Q: What does DFT (r2SCAN) give for Sc4CNS2 [P2/m]?
A: The real relative permittivity (n² − k²) at 633 nm is 8.5 and the ε″(633 nm) is 1.9.

Q: What does DFT (r2SCAN) give for Fe6RhIr [P4/mmm]?
A: The real relative permittivity (n² − k²) at 633 nm is -4.7 and the ε″(633 nm) is 25.

Q: What does DFT (r2SCAN) give for Pt2CuZn4 [P21/c]?
A: The real relative permittivity (n² − k²) at 633 nm is -8.2 and the ε″(633 nm) is 13.

Q: What does DFT (r2SCAN) give for Pd8Pt2Ge [C2/m]?
A: The real relative permittivity (n² − k²) at 633 nm is -16 and the ε″(633 nm) is 20.